Simulation summary

r2SCAN ΔSCF on r2SCAN+rVV10 geometries predicts that a surface O atom (bonded to H and Si, and to Ru of the adsorbate; 0.3 Å below the adsorbate-free surface's top heavy atom) beside the adsorbed product of the step Ru(chd)(CO)3 → Ru(chd)(CO)2* + CO (chd = 1,3-cyclohexadiene) on (101)-oriented α-cristobalite SiO2 with a single-silanol surface concentration of 4.9 × 10¹⁴ cm⁻² (θ = 0.61 nm⁻²) (remark: its lab check passed, but had no case like this; the product may have lower forms) has an O 1s core ionization energy (relative to the vacuum level of the surface with no adsorbate, calibrated using one experimental peak) of 538.81 eV, a XPS chemical shift of O 1s from the substrate component of 0.84 eV, an initial-state contribution to the O 1s core-level shift relative to the substrate peak of 0.88 eV and a final-state contribution to the O 1s core-level shift relative to the substrate peak of -0.04 eV.

HSE06 ΔSCF on r2SCAN+rVV10 geometries predicts that a surface O atom (bonded to H and 2 Al; donating an H bond to O; 2.6 Å below the adsorbate-free surface's top heavy atom) beside intact adsorbed SiMeCl3 on a-Al2O3 (7.2 OH/nm²) (θ = 0.90 nm⁻²) (remark: its lab check passed, but had no case like this; one small patch, and a learned potential made the glass; the surface is metastable, as it has a lower form; at best metastable, as a reacted form is lower; a bond of the surface opens) has an O 1s core ionization energy (relative to the vacuum level of the surface with no adsorbate, calibrated using one experimental peak) of 537.78 eV and a XPS chemical shift of O 1s from the substrate component of 1.79 eV.

r2SCAN ΔSCF on r2SCAN+rVV10 geometries gives a surface O atom (bonded to H and Hf, and to Hf of the adsorbate; 0.1 Å above the adsorbate-free surface's top heavy atom) beside the adsorbed product of the step O-HfBr3* + H2O → O-HfBr2(OH)* + HBr (earlier: HfBr4 binds at O-H and loses Br as HBr) on OH-terminated m-HfO2(-111) (terminal OH: 2.3 nm⁻², bridging OH: 2.3 nm⁻²) (θ = 0.76 nm⁻²) (remark: its lab check passed, but had no case like this; the product may have lower forms) an O 1s core ionization energy (relative to the vacuum level of the surface with no adsorbate, calibrated using one experimental peak) of 536.85 eV, a XPS chemical shift of O 1s from the substrate component of 1.64 eV, an initial-state contribution to the O 1s core-level shift relative to the substrate peak of 0.74 eV and a final-state contribution to the O 1s core-level shift relative to the substrate peak of 0.90 eV.